{"formula": "Al3AsS3", "sg": "Pmm2", "xc": "r²SCAN+rVV10", "E_form [eV atom⁻¹]": -1.03}
{"formula": "CsMgTeBr", "sg": "P-42m", "xc": "r²SCAN+rVV10", "E_form [eV atom⁻¹]": -1.50}
{"formula": "KLaCo3Ge3", "sg": "P4/nmm", "case": "non-spin-polarized", "xc": "r²SCAN+rVV10", "E_form [eV atom⁻¹]": -0.32}
{"formula": "Nd2Se3", "sg": "Pnma", "xc": "HSE06+D3", "E_form [eV atom⁻¹]": -2.25, "expt.": "Nd2Se3 (I-43d): formation enthalpy = -225 kcal/mol (298 K)"}
{"formula": "Os2TiGe", "sg": "Fm-3m", "xc": "r²SCAN", "E_form [eV atom⁻¹]": -0.43}
{"formula": "La2YGa", "sg": "P4/mmm", "xc": "r²SCAN", "E_form [eV atom⁻¹]": -0.28}
{"formula": "Lu3TaV7SiO24", "sg": "P1", "xc": "HSE06", "E_form [eV atom⁻¹]": -2.81}
{"formula": "NiW2O6", "sg": "P4_2/mnm", "xc": "r²SCAN+U", "E_form [eV atom⁻¹]": -1.91}
{"formula": "CaZr12C8O8", "sg": "R-3m", "xc": "r²SCAN", "E_form [eV atom⁻¹]": -2.08}
{"formula": "Zr5CN4", "sg": "R-3m", "xc": "r²SCAN", "E_form [eV atom⁻¹]": -1.77}
{"formula": "wolframite InTaO4", "xc": "r²SCANh", "E_form [eV atom⁻¹]": -2.65}
{"formula": "PtSbSiS4Br3", "sg": "P-1", "xc": "r²SCAN+rVV10", "E_form [eV atom⁻¹]": -0.61}
{"formula": "Th6RuSb2", "sg": "P-62m", "xc": "r²SCAN", "E_form [eV atom⁻¹]": -0.66}
{"formula": "Au2Nb4N3", "sg": "R-3m", "xc": "r²SCAN", "E_form [eV atom⁻¹]": -0.90}
{"formula": "GeSiSe4", "sg": "I-4", "xc": "r²SCAN+rVV10", "E_form [eV atom⁻¹]": -0.40}
{"formula": "Fe3Ga4", "sg": "C2/m", "xc": "r²SCAN", "E_form [eV atom⁻¹]": -0.11}
{"formula": "PaTe3", "sg": "P21/m", "xc": "optB86b-vdW", "E_form [eV atom⁻¹]": -0.74}
{"formula": "Li2Al2W3TeO16", "sg": "P2", "xc": "r²SCAN", "E_form [eV atom⁻¹]": -2.35}
{"formula": "Gd2O3", "sg": "P21/m", "xc": "BEEF-vdW", "E_form [eV atom⁻¹]": -3.41, "expt.": "Gd2O3 (Ia-3): formation enthalpy = -434 kcal/mol"}
{"formula": "CaO2", "sg": "I4/mmm", "xc": "r²SCAN+rVV10", "E_form [eV atom⁻¹]": -2.15, "expt.": "formation enthalpy = -157.5 kcal/mol (CaC2 type, 298 K)"}
{"formula": "RbNaGe2O5", "sg": "Pna2_1", "xc": "HSE06", "E_form [eV atom⁻¹]": -1.80}
{"formula": "SrHf2TiN4", "sg": "R-3m", "xc": "r²SCAN", "E_form [eV atom⁻¹]": -1.73}
{"formula": "NbW2Se2S3Cl", "sg": "Pm", "xc": "r²SCAN+rVV10", "E_form [eV atom⁻¹]": -0.99}
{"formula": "BeGaAlO4", "sg": "R-3", "xc": "r²SCAN", "E_form [eV atom⁻¹]": -2.75}